Simulation summary

We ran PBE0 on Bi_Ge in trigermanium tetranitride (Ge₃N₄) in I4̄3d, cubic (1 in 12) (remark: doubtful) and found that its total spin magnetic moment of the cell is 0.500 μB and its largest local magnetic moment (spin contribution) is 0.079 μB.
We ran PBEsol on Se_Cl in ClCsFH in Ima2, orthorhombic (1 in 8) and found that its total spin magnetic moment of the cell is 1 μB.
We ran PBEsol on neutral V_Si in β-trisilicon tetranitride (28-atom cell) (remark: doubtful: the moment doesn't fit the electron count, so bands are partly filled on this k-mesh) and found that its total spin magnetic moment of the cell is 3.696 μB and its largest local magnetic moment (spin contribution) is 0.651 μB.
When C substituting for N (site 5 of 8) in GeSi2N4 in Pm (1 in 16) is calculated with PBEsol, the total spin magnetic moment of the cell is 1 μB and the largest local magnetic moment (spin contribution) is 0.371 μB.
We ran PBEsol on P_O (site 1 of 2) in ordered In₁.₅Ga₀.₅O₃ in R3, rhombohedral (8.33% P) and found that its total spin magnetic moment of the cell is 0.982 μB and its largest local magnetic moment (spin contribution) is 0.332 μB.
When S_F in wurtzite lithium fluoride (1 in 18) is calculated with PW91, the total spin magnetic moment of the cell is 1 μB and the largest local magnetic moment (spin contribution) is 0.763 μB.
We ran PBE+D3(BJ) on N_O in quartz (silicon(IV) oxide) in P3₂21, trigonal (5.56% N) and found that its total spin magnetic moment of the cell is 1 μB and its largest local magnetic moment (spin contribution) is 0.542 μB.
We ran PBE on neutral V_Bi in rhombohedral bismuth iron oxide (30-atom cell) and found that its total spin magnetic moment of the cell is 1.003 μB and its largest local magnetic moment (spin contribution) is 3.678 μB.
We ran PBE on Sn substituting for As in CaAs2O6 in P-31m (1 in 6) and found that its total spin magnetic moment of the cell is 0.999 μB and its largest local magnetic moment (spin contribution) is 0.070 μB.
We ran LDA on W substituting for Ta in Al2TaNbO8 in Pnc2 (1 in 4) and found that its total spin magnetic moment of the cell is 1.003 μB and its largest local magnetic moment (spin contribution) is 0.617 μB.
We ran r2SCAN on Ti_Lu (site 1 of 2) in GaLuO₃ in P6₃cm, hexagonal (1 in 6) and found that its total spin magnetic moment of the cell is 0.938 μB and its largest local magnetic moment (spin contribution) is 0.694 μB.
When a neutral O vacancy (site 3 of 4) in Fe2TeSO8F2 in C2 (28-atom cell) is calculated with r2SCAN, the total spin magnetic moment of the cell is 0.000 μB and the largest local magnetic moment (spin contribution) is 3.909 μB.
We ran RPBE+D3 on N_O in normal spinel dizinc stannate in Fd3̄m, cubic (12.5% N) and found that its total spin magnetic moment of the cell is 1 μB and its largest local magnetic moment (spin contribution) is 0.398 μB.
When Hg_Au in rubidium auride (RbAu) in Pm3̄m, cubic (1 in 16) is calculated with r2SCAN (remark: doubtful), the total spin magnetic moment of the cell is 0.247 μB and the largest local magnetic moment (spin contribution) is 0.028 μB.
We ran revTPSS on Hg_Ga (site 3 of 4) in ordered GaTe₀.₅Se₀.₂₅S₀.₂₅ in P3m1, trigonal (6.25% Hg) (remark: doubtful: the moment doesn't fit the electron count, so bands are partly filled on this k-mesh) and found that its total spin magnetic moment of the cell is 0.556 μB and its largest local magnetic moment (spin contribution) is 0.033 μB.
When neutral V_O (next to 2 Hf and 1 Zr) in Hf₂O₈SnZr in Pmmm, orthorhombic (24-atom cell) is calculated with vdW-DF (remark: doubtful), the total spin magnetic moment of the cell is 0.220 μB and the largest local magnetic moment (spin contribution) is 0.060 μB.